DFT results

At the PET-OMAD-S (machine-learned potential) level, Ta2WSi6 in #21 shows a ΔH_f of -0.51 eV/atom. At the PBE+rVV10L level, the (110) surface of IrCuAl2 in Cmme (6.5 Å film) shows an electronic density of states near the Fermi level (within about 0.2 eV) of 0.500 states/eV per atom. According to r2SCAN, a (001)-oriented Ni2Cu3 surface in #12 (thickness t = 7.9 Å) has a specific surface energy of 2.56 J/m^2. According to PBEsol, Zn on the Ga site (Zn_{Ga}) in ordered Mo3Ga0.5Al0.5 in #200 (1/4 substitution) has an energy of substitution of 0.80 eV. According to r2SCAN, the (0001) surface of D019 MoCo3 in P63/mmc (4.1 Å film) (remark: doubtful) has a total magnetic moment per atom of 0.72 μ_B/atom. According to PBE, a (100)-oriented Hf3Ge2 surface in #127 (thickness t = 3.6 Å) has an electronic density of states near the Fermi level (within about 0.2 eV) of 1.430 states/eV per atom. At the PBE level, a neutral Al-on-Sb antisite defect (Al_{Sb}) (next to 3 Al and 1 Sc) in ScAlSb2 in #160 (28-atom host supercell) shows a calculated largest energy gap near the Fermi level of 0.425 eV and a calculated E_gap (HOMO-LUMO) of 0.425 eV. At the PBE level, a (11-20)-oriented PbSbAsO6 surface in #149 (thickness t = 5.2 Å) shows an ionization potential (IP) of 6.71 eV. At the PBEsol level, a (11-20)-oriented ScAlO3 surface in #160 (thickness t = 11.2 Å) shows a specific surface energy of 1.36 J/m^2. At the PBEsol level, ordered Hf0.5Ti0.5Si in #11 shows a cell length a of 5.100 angstrom, a b lattice parameter of 3.686 angstrom, a c lattice constant of 6.674 angstrom, a volumetric mass density of 7.480 g/cm^3, an average nearest-neighbor distance ⟨d_NN⟩ of 2.516 angstrom and a cell angle beta (conventional cell) of 91.06 deg. According to PET-MAD-S 1.6 (machine-learned potential), a neutral Ru-on-Cu antisite defect (Ru_{Cu}) in RuCuAl4 in #123 (vs. pure elements, 24 atoms/cell) has a defect formation energy of -1.76 eV. According to MACE-MPA-0 (machine-learned potential), Bi2Sb2Se3Te3 in #12 has a volume of 32.8 Å³ per atom. At the EAM (force field) level, a (11-20)-oriented CoFe surface in #187 (thickness t = 4.8 Å) shows a specific surface energy of 2.04 J/m^2. At the PBEsol level, a (10-11) film of Ni3S2 (about 8 Å thick) shows a WF of 4.40 eV. According to r2SCAN, the (11-20) surface of Hg5S3Te2 in R3m (8.8 Å film) has an ionization potential (IP) of 5.45 eV. At the PBEsol level, Nb on the Mo site (Nb_{Mo}) in ReMoO6 in #99 (1/4 substitution) (remark: doubtful: it includes the strain energy of another functional's geometry) shows an energy of substitution of -1.53 eV.